hexagonal Co$_3$WN$_5$ (P6$_3$mc); r2SCAN; formation energy: -0.07 eV per atom